First-principles data

According to LDA, neutral antisite selenium on the tin sublattice in rhombohedral TiSn3S6Se2 (R-3m) (24-atom cell, from the pure elements) (remark: doubtful: it includes the strain energy of another functional's geometry) has a ΔEf of 1.61 eV. In the lab, InSe (R3m) shows a = 4.001 Å (γ, single crystal). According to r2SCAN+D3(BJ), 3R-InSe has a unit-cell edge length a of 4.023 Å and a c of 25.29 Å. At the GW (G₀W₀@HSE06) level, cubic KNbO3 (Fd-3m) shows a theoretical widest DOS gap near the Fermi level EF of 4.515 eV and a theoretical HOMO-LUMO energy gap ΔEHL of 4.515 eV. According to PBEsol, a (110) film of Mg3La4Sc (about 11 Å thick, with Y for the outermost La) has a density of electronic states g(E) within roughly 0.2 eV on either side of the Fermi level of 1.456 states/eV per atom.